Ti2N2ClBr [R3m], sheet, 2 layers by PBE+D3(BJ) → cleavage energy 0.35 J/m²
PtCu2Al2 [C2/m] by PET-OMat-S (machine-learned potential) (remark: without LO-TO splitting) → ω_max(Γ) 309 cm-1
monoclinic Si5C2Ge3 [C2], Bi substituting for Ge (Bi_Ge) (site 1 of 2), on 1 of 9 sublattice sites by PBE+D3(BJ) (remark: doubtful: it includes the strain energy of another functional's geometry) → energy of substitution 2.11 eV
Si3CSn2 [Imm2], (100) surface, 11.2 Å film by PBE → CBM depth below vacuum 4.55 eV
trigonal Si2CGe [P3m1], neutral Si vacancy (V_Si) (next to 4 Ge), 32-atom supercell, referenced to the pure elements by PBEsol (remark: doubtful) → formation enthalpy -1.53 eV
trigonal Ge2Sb2S5 [P-3m1], 2D sheet, 1L by LDA → calculated direct band gap 0.704 eV
tetragonal NaLiCl2 [P4/mmm], (110) facet, d_slab = 5.4 Å by PBEsol → ionization potential (IP) 6.95 eV
orthorhombic MgZnGeS4 [Imma] by PBEsol → V/N 19.3 Å³/atom